{"formula": "CdN2Zr", "sg": "P3m1", "case": "with the lattice vectors of ZnZrN2", "xc": "DFT (r2SCAN)", "hole effective mass (harmonic mean over directions) [mₑ]": 0.477, "C11 [GPa]": 447.3, "C12 [GPa]": 201.7, "C13 [GPa]": 219.0, "C33 [GPa]": 453.6}
{"formula": "FeK2O6Se2", "sg": "R-3m", "xc": "DFT (r2SCAN)", "remark": "doubtful", "hole effective mass (harmonic mean over directions) [mₑ]": 7.447}
{"formula": "AuF6GaNa2", "sg": "C2/m", "case": "+0.5% biaxial strain parallel to (100)", "xc": "hybrid DFT (HSE06)", "remark": "doubtful", "hole effective mass (harmonic mean over directions) [mₑ]": 6.023}
{"formula": "Bi2O6Ra", "sg": "P-31m", "case": "with the lattice vectors of RaSb2O6", "xc": "DFT (r2SCAN)", "hole effective mass (harmonic mean over directions) [mₑ]": 2.040}
{"formula": "KOTl", "sg": "C2/m", "case": "-1.2% axial strain in the [010] direction", "xc": "DFT-PBEsol", "hole effective mass (harmonic mean over directions) [mₑ]": 1.483, "energy difference ΔE with respect to the unstrained lattice [meV atom⁻¹]": 0.626, "applied uniaxial stress (σ > 0 for tension) [GPa]": -0.620}
{"formula": "Mg3N4PbSr", "sg": "Cm", "xc": "DFT (r2SCAN)", "remark": "doubtful", "hole effective mass (harmonic mean over directions) [mₑ]": 1.167}
{"formula": "GeNO2Sc", "sg": "Imma", "case": "with the lattice vectors of ScTiNO2", "xc": "DFT-PBEsol", "hole effective mass (harmonic mean over directions) [mₑ]": 0.632, "median photon energy hν for optical transitions [eV]": 5.359}
{"formula": "COTe", "sg": "R3m", "case": "+1% axial strain in the [11-20] direction", "xc": "optB88-vdW", "remark": "doubtful", "hole effective mass (harmonic mean over directions) [mₑ]": 1.496}
{"formula": "GaHg2NaS4", "sg": "I-42m", "xc": "DFT (r2SCAN)", "hole effective mass (harmonic mean over directions) [mₑ]": 0.409}
{"formula": "C18H12Cl4", "sg": "P-1", "xc": "r2SCAN+D3(BJ)", "remark": "doubtful", "hole effective mass (harmonic mean over directions) [mₑ]": 0.768}
{"formula": "Sr3PbTi2O9", "sg": "P-3m1", "xc": "DFT (r2SCAN)", "remark": "doubtful", "hole effective mass (harmonic mean over directions) [mₑ]": 1.165}
{"formula": "O9Sr3Ti2Zr", "sg": "P-3m1", "xc": "AM05", "hole effective mass (harmonic mean over directions) [mₑ]": 1.172}
{"formula": "LiPtTaZn", "sg": "F-43m", "xc": "LAK", "hole effective mass (harmonic mean over directions) [mₑ]": 0.396}
{"formula": "La2O6PtZn", "sg": "R-3", "xc": "vdW-DF-cx", "hole effective mass (harmonic mean over directions) [mₑ]": 1.870}
{"formula": "AlGa2N3", "sg": "Cmc21", "case": "-4.5% axial strain in the [001] direction", "xc": "DFT-PBEsol", "hole effective mass (harmonic mean over directions) [mₑ]": 0.542, "energy difference ΔE with respect to the unstrained lattice [meV atom⁻¹]": 23.99, "applied uniaxial stress (σ > 0 for tension) [GPa]": -14.74}
{"formula": "PbSe2Sn", "sg": "P-1", "xc": "rev-vdW-DF2", "hole effective mass (harmonic mean over directions) [mₑ]": 0.125}
{"formula": "monoclinic lanthanum dititanate", "xc": "AM05", "hole effective mass (harmonic mean over directions) [mₑ]": 2.237}
{"formula": "BaCaHN", "sg": "P63mc", "xc": "DFT (r2SCAN)", "hole effective mass (harmonic mean over directions) [mₑ]": 1.940}
{"formula": "C18H16O4S2", "sg": "P21/c", "case": "at a pressure of 4 GPa", "xc": "r2SCAN+D3(BJ)", "hole effective mass (harmonic mean over directions) [mₑ]": 1.948}
{"formula": "XeC2O4F2", "sg": "C2/m", "case": "-1.5% biaxial strain in the (100) plane", "xc": "HSE12", "remark": "doubtful", "hole effective mass (harmonic mean over directions) [mₑ]": 4.102}
{"formula": "ZnNbVO6", "sg": "Cm", "xc": "DFT-PBEsol", "hole effective mass (harmonic mean over directions) [mₑ]": 1.523}
{"formula": "C4H12Sn", "sg": "Pnma", "xc": "r2SCAN+D3(BJ)", "remark": "doubtful", "hole effective mass (harmonic mean over directions) [mₑ]": 5.534}
{"formula": "C20H14N2", "sg": "P-1", "case": "at a pressure of 1 GPa", "xc": "DFT (LDA)", "hole effective mass (harmonic mean over directions) [mₑ]": 2.840}
{"formula": "titanium dichloride (TiCl2)", "sg": "Fmm2", "xc": "r2SCAN+D3(BJ)", "remark": "doubtful", "hole effective mass (harmonic mean over directions) [mₑ]": 0.882}